Calculated properties

compound	symmetry	system	functional	remark	result
single-layer In2O3 with an α-In2Se3-type structure	-	in a form that is polar, but stacked as AbBaC, on the polar form's lattice	r²SCAN	not checked against measurements	energy relative to the polar phase -3.45 meV per 5-atom cell
amorphous In-Ga-Zn oxide (In:Ga:Zn = 1:3:2)	-	Ga atom (bonded to 5 O at 1.85 to 1.98 Å), defect-free, quenched sample 8	r2SCAN with semicore states	such values missed their lab check; a learned potential made the glass	⁷¹Ga quadrupolar coupling constant C_Q 6.4 MHz
CH3CC adsorbed on Al-terminated Ni2Al3(10-11)	-	-	rev-vdW-DF2	-	minimum bond length from adsorbed-species carbon to surface aluminum 1.94 Å; r_max(C–C), adsorbate-internal bonds 1.50 Å; carbon–hydrogen bond length in the adsorbate 1.10 Å
N-covered W(110) at a coverage of 7.1 N atoms/nm², starting from the clean surface	-	reaction N(g) → N(surface), 0.85 nm^2 surface supercell	r2SCAN+rVV10	this method missed its lab check	average reaction energy from zero to this coverage -6.82 eV
wurtzite GaN	P63mc	Cd on Ga's site next to F on N's site, charge 0, spin 1/2, about C1 symmetry, nucleus: N with 3 Ga at 1.89 to 1.91 Å and 1 Cd at 2.16 Å, 3.82 Å from the atom with the most spin	r2SCAN on HSE06 geometries	this charge is never the stable one; in a test radical the isotropic part was over 25% off the all-electron value	¹⁴N isotropic hyperfine coupling constant 13.1 MHz; axial part b of the ¹⁴N hyperfine interaction (A∥ = a_iso + 2b) 1.77 MHz
ring-closed CCCHCHCHCH adsorbed on the silicon-terminated (110) face of Mo5Si3	-	-	r2SCAN+rVV10//rev-vdW-DF2	the same calculation in rev-vdW-DF2 missed its lab check	energy of formation from CH4(g) and H2(g) 6.92 eV
MoO2I2(ads) on CH3-precovered Mo(321) with a CH3 areal density of 7.2 × 10^14 cm⁻²	-	cell cross-section 1.11 nm^2	rev-vdW-DF2	this method missed its lab check on clean surfaces; the layer rearranges into a higher form than its reference, and a lower one may exist; it may split as it lands; the search may have missed a lower arrangement of the layer	change in adsorption energy relative to the clean surface (positive = weaker binding) 3.27 eV
the reaction BH2N(C(CH3)(NCH3))(CH3)* → Me-amd* + BH2* on Ru(0001)	-	Me-amd: N,N'-dimethylacetamidinate	r2SCAN+rVV10//rev-vdW-DF2	the same calculation in rev-vdW-DF2 missed its lab check; a lower, chelated state may have been missed	activation energy from the adsorbed reactant 0.94 eV
phosphorus at the coherent heterophase boundary joining the (111) plane of iridium to the (0001) plane of ruthenium	-	interfacial solute density of one atom per 0.77 nm², 1:1 surface cells in coincidence at 0°, ruthenium layer strained by 0.5% and 0.5%	r²SCAN	not checked against measurements; an idealized interface, with no sites tried inside the Ru; the conductor would break within itself first	E_seg^FS, solute from a bulk substitutional site in Ir to the Ir fracture surface (negative = binding) -3.57 eV
clean NiSi(010) (Pnma setting, b the shortest axis)	-	C atom (bonded to 2 H, C and Zn, and to Ni of the surface) of intact adsorbed ZnEt2, areal coverage of 0.44 per square nanometer	PBEsol ΔSCF on r2SCAN+rVV10 geometries	its lab check passed, but had no case like this; the thin slab distorts; the surface is metastable, as it has a lower form; at best metastable, as a reacted form is lower	C 1s core-level binding energy (CLBE, Fermi-level reference, aligned to one measured peak) 283.66 eV
the reaction ScBr3* → ScBr2* + Br* on Al/Sc-terminated Al3Sc(111) precovered with 3.4 CH3CH(CH2)CH3 per nm²	-	1.16 nm² cell	harmonic transition-state theory on RPBE//rev-vdW-DF2	the barrier may be too high, as the path starts above the reactants' lowest state; the saddle has no imaginary mode on a rigid slab; the layer rearranges into a higher form than its reference, and a lower one may exist; any barrier to entering the layer is left out; may be too fast, as any rise to the separated fragments isn't counted	base-10 logarithm of the reaction probability per incident gas molecule at 300 °C, if not blocked by the layer -20.6
beta-Ga2O3	C2/m	S on O's site next to a vacancy of O, on the O site with 3 Ga neighbours at a mean 1.91 Å and the O site with 4 Ga neighbours at a mean 2.01 Å, net spin 0 μB at charge +2 and 1 μB at charge +1, in a metastable form at charge +1	HSE	one charge is never the lowest (negative U); the host also self-traps holes; such barriers missed their lab check, and real ones can be far lower	classical activation energy for hole capture at charge +1, from the CC diagram 1.71 eV
the aqueous cleavage of the Si-N bond of Si(OH)3-NHSiH3 (a cluster model of silicon nitride) by H3PO4	-	1 further explicit water, etchant at 1 mol/L, associative path	PBE0-D3(BJ)/SMD//B3LYP-D4	this method missed its lab check; ωB97M-V's Si-N barriers are far below those from measured etch rates	free energy of activation ΔG_act (25 °C, max. rise from reactants or any prior minimum) 32.2 kJ mol⁻¹; log10 k (Eyring, per bond, k in s⁻¹, 25 °C, 1 M etchant) 7.2
amorphous oxide of Ga and Zn in the atomic ratio 5:1	-	O atom (bonded to 2 Ga and 2 Zn; 3.97 Å from the defect) at an O vacancy holding one H (charge +1; as H on metal; the missing O was bonded to 3 Ga; nearest metals Ga at 1.6 Å, Ga at 2.0 Å, Ga at 3.0 Å, Ga at 3.1 Å and Zn at 3.3 Å)	r²SCAN	not checked against measurements; a learned potential made the glass; includes a lasting rearrangement of the glass; without the cell's charged background, about 0.2 eV higher per unit of positive charge; with the core hole its sign may differ	initial-state O 1s core-level binding energy shift relative to the O average in the defect-free film 0.57 eV; initial-state ΔBE(O 1s) vs. the same atom without the defect 0.46 eV
amorphous oxide of Ga and Zn in the atomic ratio 2:1	-	O atom (bonded to 3 Ga; 3.63 Å from the defect) at interstitial H (charge -1; as H on metal; nearest metals Ga at 1.5 Å, Zn at 2.4 Å, Ga at 2.5 Å, Ga at 2.9 Å and Ga at 3.3 Å)	HSE06 on r2SCAN geometries	such values missed their lab check; a learned potential made the glass; usually not the lowest form at this charge	¹⁷O NMR quadrupolar coupling parameter C_Q 5.29 MHz
gaseous ZnF(acac)	-	name: (acetylacetonato)fluorozinc	binary-encounter-Bethe (BEB) theory on Hartree-Fock orbitals with an ωB97M-V threshold	this method missed its lab check	maximum total electron-impact ionization cross section 16.0 Å²
amorphous mixed oxide of indium, gallium and zinc in the atomic proportions 2:1:2	-	O atom (bonded to 2 Ga and 1 Zn; to 2 Ga and 2 Zn without the defect; 3.34 Å from the defect) at an O vacancy with one H 2.2 Å away (charge -1; as H on metal; the missing O was bonded to 1 In and 3 Zn; the metals nearest to the vacant site are Zn at 1.5 Å, In at 1.9 Å, Zn at 2.4 Å, Zn at 2.5 Å and Zn at 3.7 Å)	r²SCAN	not checked against measurements; a learned potential made the glass; metals trap two of the electrons, and in HSE06 such forms are almost never as stable as charge +1; without the cell's charged background, about 0.2 eV higher per unit of positive charge; with the core hole its sign may differ	initial-state O 1s core-level binding energy shift relative to the O average in the defect-free film -0.38 eV; initial-state ΔBE(O 1s) vs. the same atom without the defect 0.02 eV
the reaction HCOOH* → HCO* + OH* on Rh(111) precovered with 1.9 (MeCp) per nm²	-	1.57 nm² cell	RPBE//rev-vdW-DF2	the clean surface's cell may differ in width	transition-state destabilisation relative to the clean surface, both energies referenced to the gas (positive = less stable) 0.04 eV
single H2O molecule + free-standing graphene with a 6-atom, single-hexagon pore	-	-	RPBE-D3(0) on r2SCAN+rVV10 geometries	r2SCAN+rVV10 missed its lab check on the few such cases measured; the molecule can also react with the sheet	E(physisorbed system) − E(clean surface) − E(free adsorbate) -0.257 eV
F/TiSi(210) (Si–Ti-terminated surface)	-	axes b < c < a, 1.0 F atoms/nm², most stable site	rev-vdW-DF2	this method missed its lab check on pure metals	adsorption energy of F referenced to gaseous HF minus ½ H2, negative if exothermic -1.50 eV
wurtzite AlN	P63mc	Be on Al's site next to Ti on Al's site, charge +1, spin 1/2, about Cs symmetry, nucleus: Be with 3 N at 1.70 to 1.78 Å, part of the defect, 2.56 Å from the atom with the most spin	HSE	-	A_iso(⁹Be) 1.80 MHz; ⁹Be anisotropic hyperfine parameter b (A∥ = a + 2b) -0.65 MHz; CQ(⁹Be) 1.95 MHz; asymmetry parameter of the electric-field-gradient (EFG) tensor 0.35; integrated spin magnetization in the atom's Voronoi volume 0.010 electrons; integrated s spin density inside the atomic PAW sphere -0.001 electrons
periclase (MgO)	-	Zr substitutional on Mg (Zr_Mg), charge 0, spin 1, about D4h symmetry, nucleus: Zr with 6 O at 2.21 to 2.28 Å, part of the defect and with the most spin	r2SCAN on HSE06 geometries	hardly checked against measurements for such a metal; much of the isotropic part may be the PAW potential's error; the isotropic part is numerically unsure by about 3 MHz; the orbital term is left out, and may be large; the isotropic part lacks core polarization; in a test radical the isotropic part was over 25% off the all-electron value	isotropic component of the ⁹¹Zr hyperfine tensor 120 MHz
AlCl3 on Al/Ni-terminated NiAl(110) + 3.0 Me-amd/nm² precoverage	-	1.64 nm² cell, Me-amd: N,N'-dimethylacetamidinate	rev-vdW-DF2	this method missed its lab check on clean surfaces	adsorption energy ΔE_ads (exothermic negative) -0.89 eV
substitutional silicon defect (Si_C) near the SiO2-on-SiC interface (4H polytype, (1-100) plane)	-	2.1 Å into the 4H-SiC from interface 2, at a site bonded to 4 Si, Fermi level at the VBM of 4H-SiC, against Si and graphite	HISS	one site in one model; includes a wider rearrangement of the stack; its rebonding leaves an atom further out short of a bond; not converged with the cell's size; not checked against measurements	formation energy, charge state +4 1.86 eV
2H-MoTe2	P63/mmc	Pb on Mo's site	HSE	-	ZPL position for hole capture by a center of charge -1 0.63 eV; dFC (hole capture, initial charge state -1) 0.03 eV; peak emission energy Eem for hole capture at charge -1 (if radiative) 0.60 eV; emission bandwidth at 300 K for hole capture by a center of charge -1 0.09 eV
fluorinated monoclinic HfO2(-111), with 18.3 F per nm²	-	surface Hf atom (bonded to 3 O, 4 F and H; 2.2 Å below the adsorbate-free surface's top heavy atom) beside intact adsorbed SiH3(NiPr2), coverage 0.76 per nm²	r2SCAN ΔSCF on r2SCAN+rVV10 geometries	its lab check passed, but had no case like this; the surface is metastable, as it has a lower form; a bond of the surface opens; less sure for a transition metal in a compound	initial-state contribution to the substrate-referenced hafnium 4f7/2 binding-energy shift 0.63 eV
InAl3P4	P-43m	Nb substitutional on Al (Nb_Al), ordered alloy	DD-RSH-CAM	-	nearest-neighbour distance dNN of Nb (neighbour: P), charge -1 2.48 Å; Δr(Nb) from the lattice site, q = -1 0.01 Å
HF(aq) + Ga(OH)2(NHGaF2(H2O))(H2O)(aq) → Ga(OH)2(NH2)(H2O)(aq) + GaF3(H2O)(aq)	-	purely implicit solvation in pure water, undissociated molecules at 1 M	ωB97M-V/C-PCM//B3LYP-D4	checked against only a few measurements	ΔG at 25 °C -24.8 kJ mol⁻¹
the reaction Cu(CF3C(O)CC(CF3)O)* → Cu* + CF3C(O)CC(CF3)O* on Al/Cu-terminated η2-CuAl(001) (axes b < c < a)	-	-	harmonic transition-state theory on rev-vdW-DF2	this method missed its lab check on barriers; an earlier saddle may be higher	log10 k_fwd (s⁻¹) at 200 °C 10.3; log10 k_fwd (s⁻¹) at 300 °C 10.6; log10 k_fwd (s⁻¹) at 400 °C 10.9; log10 of the backward rate constant in site⁻¹ s⁻¹ at 300 °C and unit coverages 9.0
clean Ge(100)-p(2×2) surface with asymmetric dimers	-	surface Ge atom (bonded to 4 Ge, and to Al of the adsorbate; 1.9 Å below the adsorbate-free surface's top heavy atom) beside the adsorbed product of the step AlMe2* → AlMe* + Me* (earlier: AlMe3 monomer dissociates at its bond to Me), areal coverage of 0.78 per square nanometer	HSE06 ΔSCF on r2SCAN+rVV10 geometries	its lab check passed, but had no case like this; a 3p hole stands in for the 3d one; the product may have lower forms	Ge 3d5/2 binding energy (referenced to the vacuum level of the adsorbate-free surface, calibrated to one measured line) 33.54 eV; ΔEB(Ge 3d5/2) relative to the substrate line -0.28 eV
the reaction Ni(EtCp)2(g) + 4 AlH3(N(CH3)3)(g) → NiAl3(s) + Al(EtCp)(g) + EtCpH(g) + 4 N(CH3)3(g) + 11/2 H2(g)	-	EtCpH: 1-ethylcyclopentadiene	r2SCAN+rVV10//rev-vdW-DF2	this method missed its lab check, putting depositions too far uphill	ΔE_rxn (electronic) -1.05 eV; ΔrG at 200 °C, pi = 1 bar for every gas -5.05 eV; ΔrG at 300 °C, pi = 1 bar for every gas -5.83 eV; ΔrG at 400 °C, pi = 1 bar for every gas -6.63 eV
interstitial H near SiO2 on polar GaN faces	-	N-face (000-1) GaN/SiO2 interface 2, 4.8 Å on the GaN side, bonded to 1 N in charge state +1, to 3 Ga in charge state -1	HISS	one site in one model; a metastable level in HSE06; the same calculation in HSE06 missed its lab check	defect transition level (0/-1) above EV of GaN 2.38 eV